Computed values

Within rMS-RPBEl, In3PAs2 in P-3m1, No. 164 (remark: doubtful) is found to have a density of electronic states g(E) within roughly 0.2 eV on either side of the Fermi level of 0.481 states/eV per atom. Co6RhNi in Pmm2, No. 25 was studied in LDA (VWN), where its total magnetic moment per atom equals 1.4 μB/atom. CsSbN2 in Fd-3m, No. 227 was studied in HSE06 (remark: doubtful: two programs disagree under PBEsol), where its density equals 5.383 g/cc, its mean nearest-neighbour (NN) spacing equals 2.359 Å, its unit-cell parameter a equals 8.869 Å and its ⟨d⟩ from the Sb site to its 4 NNs equals 1.920 Å. Within SG4, Mg2SnTe4 in I-42m is found to have a hole effective mass (harmonic mean over directions) of 0.546 m_e, a Hill shear modulus of 8.70 GPa, a polycrystalline Young's modulus (Hill) of 22.57 GPa, an elastic stiffness coefficient c11 of 25.17 GPa and an elastic stiffness coefficient c12 of 9.80 GPa. Within SevenNet-l3i5 (machine-learned potential), Heusler InMnAu2 is found to have an elastic stiffness coefficient c11 of 95.47 GPa, an elastic stiffness coefficient c12 of 99.25 GPa and an elastic stiffness coefficient c44 of 11.03 GPa. PbSn4O9 in C2 was studied in r2SCAN, where its hole effective mass (harmonic mean over directions) equals 2.059 m_e. CuGaSnSe4 in Imma, No. 74 was studied in PET-OMat-S (machine-learned potential), where its formation energy from the elements equals -0.3 eV/atom. Within rev-vdW-DF2, Ge2SiC in R-3m (at 1 GPa) is found to have a density of electronic states g(E) within roughly 0.2 eV on either side of the Fermi level of 0.237 states/eV per atom. Sr5TaSb3O15 in P3m1 was studied in r2SCAN, where its unit-cell parameter a equals 5.664 Å, its c-axis lattice parameter equals 11.54 Å, its density equals 6.342 g/cc and its mean nearest-neighbour (NN) spacing equals 2.057 Å. Ti3NbMn4 in Pmmm, No. 47 was studied in mBEEF (remark: doubtful: it includes the strain energy of another functional's geometry), where its total energy with respect to the Fmmm-ordered phase equals 3.861 meV per atom. Ba2IrO4 in I4/mmm, No. 139 (-1% biaxial strain in the (001) plane) was studied in HISS+SOC, where its density of electronic states g(E) within roughly 0.2 eV on either side of the Fermi level equals 0.159 states/eV per atom, its E_strained − E_unstrained equals 3.161 meV per atom and its average in-plane normal stress (+ tensile, − compressive) equals -3.467 GPa. Within PBE+U, Li2GdZn9 in C2/m, No. 12 is found to have a formation energy from the elements of -0.2 eV/atom.